DFT results

## MgSe3Zn2 (space group Imm2, orthorhombic)
MACE-MPA-0 (machine-learned potential) results
G_VRH: 22.06 GPa
E_VRH: 58.05 GPa
Hill-averaged Poisson ratio: 0.316
polycrystalline longitudinal sound velocity: 4.331 km/s
aggregate shear-wave velocity VS: 2.248 km/s
Debye temperature from elastic constants: 256.7 K

## 2H-vanadium diselenide, constrained to the TaSe2 lattice
DFT-LDA results
maximum site-projected spin moment: 0.748 μB

## CuGe2 (space group I4/mcm, tetragonal), relaxed from Fmmm
LAK results
remark: doubtful: it includes the strain energy of another functional's geometry
ΔEf: 0.39 eV atom⁻¹

## ordered MgS0.5Se0.5 (space group R-3m, rhombohedral), -1.2% (11-20) biaxial strain
PBEsol+D3(BJ) results
lowest zone-center optical phonon frequency (negative if imaginary): 151.8 cm-1